We ran HSE06 on Cd_B–V_N complex in free-standing monolayer h-BN (remark: depends on the cell's size; a lower bound, as the guest's own compounds aren't counted; not checked against measurements) and found that its formation enthalpy of the neutral defect, ΔHf(q = 0), B-rich, Cd chemical potential set by hcp Cd is 6.98 eV and its formation enthalpy of the neutral defect, ΔHf(q = 0), N-rich, Cd chemical potential set by hcp Cd is 6.98 eV. When a Ga atom (bonded to 4 O at 1.82 to 1.85 Å) in amorphous Ga2O3 (defect-free, quenched sample 8) is calculated with r²SCAN with semicore states (remark: such values missed their lab check; a learned potential made the glass), the ⁷¹Ga quadrupolar coupling constant C_Q is -13.6 MHz. We ran rev-vdW-DF2 on a bilayer of GaSe-type GaInS2 (S-In-Ga-S from the bottom) on SnS2 in AbC AccA stacking (anion positions in capital letters, lowest plane first, strained to remove the lattice mismatch) (remark: not checked against measurements) and found that its vertical separation between the closest atomic planes of neighboring layers is 2.979 Å, its electrostatic potential offset between vacuum plateaus (top minus bottom) is 412.6 mV, its interlayer shear frequency ωS in the rigid-layer model is 17.3 cm⁻¹ and its ω_LBM (rigid layers) is 30.6 cm⁻¹. We ran LDA on polar o-Hf0.5Zr0.5O2 with 12.5% of the cations replaced by Ce (ε = 0% (biaxial), (111) film, Hf14Zr14Ce4O64 SQS supercell, uniform P reversal, spacer and polar layers trading places) (remark: the same calculation in r2SCAN+rVV10 missed its lab check; real films switch at far lower fields) and found that its Ec,int from the path's maximum slope, forward direction is 9.1 MV/cm and its ideal coercive field from the steepest point of the switching energy profile, backward is 7.6 MV/cm. We ran HSE06 on interstitial Zn near the amorphous-SiO2-on-amorphous-InGaZnO4 interface (model 2) (z = 0.7 Å into a-SiO2 (z = 0 at interface 1), nearest bonded atoms 4 O at q = +2 and 4 O at q = 0) (remark: one site in one model) and found that its M_tot (spin) for charge state +1 is 1 μB, its nearest-neighbour distance of the Zn atom (Zn–O), q = +1 is 1.991 Å, its q_IAO(Zn), charge state +1 is 1.55 e and its largest atomic Hirshfeld spin population, on In, charge state +1 is 0.47 μB. We ran LAK on r²SCAN geometries on an O atom (bonded to 3 In and 1 Zn at 2.04 to 2.22 Å) in amorphous In-Ga-Zn-O (In:Ga:Zn = 3:2:1) (defect-free, melt-quenched sample 7) (remark: such values missed their lab check; a learned potential made the glass) and found that its electric quadrupole coupling constant C_Q of the O-17 nucleus is 3.30 MHz. When gaseous NbCl5(SMe2)⁻ (doublet, anion of: pentachloro(dimethyl sulfide)niobium) is calculated with ωB97X-D3(BJ), the maximum Hirshfeld net spin (α − β) at any one chlorine centre is 0.06 and the Hirshfeld spin population on the dimethyl sulfide ligand is 0.03. We ran r²SCAN with semicore states on a Zn atom (bonded to 4 O at 1.91 to 2.08 Å) in amorphous In-Ga-Zn oxide (In:Ga:Zn = 1:3:6) (defect-free, quenched sample 6) (remark: such values missed their lab check; a learned potential made the glass) and found that its C_Q(⁶⁷Zn) is -23.7 MHz. We ran r²SCAN+rVV10 on a shorted capacitor of wurtzite Al0.67Sc0.33N (0001) on Al(111) and under Ru(0001) (8 cation planes thick, ordered alloy with zigzag chains of the rarer cation, fcc Al and hcp Ru strained to fit the film, abrupt single-domain model, polarized away from the top interface, at the interface that the polarization points toward) (remark: not checked against measurements) and found that its surface density of atomic contacts between the film's aluminum and the electrode's aluminum is 3.6 per nm², its shortest interatomic distance between aluminum in the film and aluminum in the electrode is 2.75 Å, its mean Al–Al contact length across the film/electrode interface is 2.75 Å, its areal density of contacts between scandium in the film and aluminum in the electrode is 10.9 per nm², its closest Sc(film)···Al(electrode) contact is 3.12 Å and its avg. contact length, film Sc to electrode Al is 3.12 Å. We ran RPBE//rev-vdW-DF2 on the reaction Co(Me-amd)2* → Co(CH3NC(CH3)NCH2)(Me-amd)* + H* on Co/Si-terminated CoSi(100) precovered with 2.6 Me-amd per nm² (1.56 nm² cell, Me-amd: N,N'-dimethylacetamidinate) (remark: the surface itself rearranges; the layer rearranges into a higher form than its reference, and a lower one may exist; any barrier to entering the layer is left out) and found that its ETS relative to the gas-phase reactant is 4.11 eV. When a Co atom occupying a C lattice site (CoC) in 3C-SiC (+1 charge state, Co relaxes to an interstitial-like position next to the vacated site) is calculated with PBEsol (partly with r²SCAN force constants) + T-matrix (remark: not checked against measurements; the defect's scattering is probably a little low; a charged defect's resonance can depend on the cell's size; from a small supercell, whose images affect the defect strongly; rough, as a distortion around the defect is nearly unstable), the lowest resonant phonon-scattering frequency, sharp or broad, from the scattering phase shifts is 2.1 THz. When the Li-B pair (Li_i–B_Si) in alpha-quartz SiO2 (charge +1, spin 1/2, about C1 symmetry, nucleus: Li with 4 O at 1.90 to 2.07 Å, part of the defect, 1.9 Å from the atom with the most spin) is calculated with DD-PBE0 on HSE06 geometries, the a_iso(⁷Li) is -3.96 MHz, the ⁷Li dipolar hyperfine coupling T (A∥ = a_iso + 2T) is 3.35 MHz, the e²qQ/h for ⁷Li is 0.14 MHz and the spin density integrated over the atom's Voronoi cell is 0.000 electrons. When antipolar orthorhombic (Pbca) ZrO2 with Pr on 18.8% of the cation sites and compensating vacancies on 4.69% of the O sites (stress-free, one quasi-random Zr26Pr6O61 cell) is calculated with r2SCAN (remark: not checked against measurements), the min(apc, bpc, cpc) is 5.178 Å, the intermediate edge length of the pseudocubic cell is 5.203 Å and the longest pseudocubic lattice parameter is 5.297 Å. When the oxidative addition reaction Pt(CH2CHCH2)2 + HCl → PtH(CH2CHCH2)2Cl in the gas phase is calculated with CCSD(T)//ωB97X-D3(BJ) (remark: the same calculation in ωB97M-V missed its lab check on activation energies; its basis overbinds saddles with such heavy atoms, so the barrier is probably too low), the enthalpy barrier at 298 K with respect to the free reactants on the singlet potential energy surface is 87.0 kJ mol⁻¹. We ran r²SCAN molecular dynamics on the recoil ejection of C from the surface of diamond(111), with one H on each top C atom (outward normal kick of 25.55 eV, C site with 4 C-C bonds to the surface, 1.59 Å down from the uppermost atom, 0.88 nm² surface cell at 0 K, one trajectory) and found that its perpendicular kinetic energy E⊥ of C at 2.73 fs is 21.59 eV, its perpendicular kinetic energy E⊥ of C at 5.81 fs is 16.24 eV, its perpendicular kinetic energy E⊥ of C at 8.79 fs is 11.21 eV, its perpendicular kinetic energy E⊥ of C at 13.24 fs is 6.88 eV, its perpendicular kinetic energy E⊥ of C at 18.89 fs is 3.22 eV and its perpendicular kinetic energy E⊥ of C at 27.67 fs is 1.23 eV. When a C atom (in CH3; bonded to 3 H, and to 3 Ta of the surface) of reacted AlMe3 (split into C2H5Al (on Ta), H (on Ta) and CH3 (on Ta)) on Ta(110) (clean surface) (surface coverage 0.81 nm⁻²) is calculated with PBEsol ΔSCF on r²SCAN+rVV10 geometries (remark: not checked against measurements; other products may be lower), the vacuum-referenced C 1s BE shift (adsorbate-free substrate's work function added) from the vapor-phase AlMe3 value for C with bonds to 3 H and Al is -0.43 eV.